Calculated properties

rev-vdW-DF2 predicts that the band of the bend of GeH bonded to Ge and two Si (2 modes per cell) at the reacting site after the step GeH4(g) → GeH3* + H* (at the two atoms of one dimer (bare Ge and bare Ge)) on otherwise H-passivated Si(001)-(2×1) surface (in-plane cell area of 2.4 nm²) (remark: not checked against measurements; the product may have lower forms) has an infrared intensity I⊥ (per cell, field perpendicular to the surface plane) of 0.4 km/mol.